Simulation summary

Within HSE06, a Sr-on-Ba substitution (5-fold site) in tetragonal YBa$_{2}$O$_{3}$F [P4/nmm] (1 of 8 replaced) is found to have a calculated widest gap near the Fermi level of 4.932 eV and a calculated gap between filled and empty levels of 4.932 eV.
A (101) slab of tetragonal ZnAg$_{4}$Ca$_{5}$ [P4/mmm] (10.7 Å thick) was studied in HSE06, where its density of states within about 0.2 eV of the Fermi level equals 0.523 states/eV per atom.
A (010) slab of orthorhombic Cd$_{2}$MgSTe$_{2}$ [Imm2] (19.9 Å thick) was studied in HSE06, where its mean distance to the nearest neighbour equals 2.625 Å, its distance between the film's outermost nuclei equals 18.15 Å and its shortest distance between two atoms equals 2.515 Å.
A (0001) film of CuPt$_{2}$ (ca. 13 Å thick) was studied in r2SCAN, where its work function equals 5.71 eV.
A (100) slab of tetragonal AgNa$_{2}$PO$_{4}$ [I$\bar{4}$2m] (7.2 Å thick) was studied in SevenNet-0 (machine-learned potential), where its surface energy equals 0.66 J/m2.
Within HSE06, a (100) slab of tetragonal ordered In$_{0.5}$Ga$_{0.25}$Al$_{0.25}$Te [I$\bar{4}$2m] (4.1 Å thick) is found to have a mean distance to the nearest neighbour of 2.830 Å, a distance between the film's outermost nuclei of 2.808 Å and a shortest distance between two atoms of 2.642 Å.
Within HSE06, trigonal Bi$_{2}$SrS$_{6}$ [P$\bar{3}$1m] is found to have a calculated band gap of 0.78 eV.
Within HSE06, a (100) slab of monoclinic NbZr$_{5}$C$_{5}$ [C2/m] (9.8 Å thick) is found to have a calculated band gap of 0.00 eV.